Computed values

Formula & Symmetry & Theory & Intensity reflection coefficient at 450 nm [%] & Intensity reflection coefficient at 550 nm [%] & Intensity reflection coefficient at 633 nm [%] & Intensity reflection coefficient at 650 nm [%] \\
\hline
Pt3As2 & Ibam & DFT (r2SCAN) & 49 & 51 & 58 & 59 \\
Sr$_2$BiSnO$_6$ & P2$_1$/c & DFT (r2SCAN) & 17 & 17 & 15 & 14 \\
SrNbRuAs$_2$ & I$\bar{4}$m2 & DFT (r2SCAN) & 44 & 38 & 46 & 46 \\
Ir$_3$AuZn$_4$ & I4/mmm & DFT (r2SCAN) & 54 & 55 & 57 & 58 \\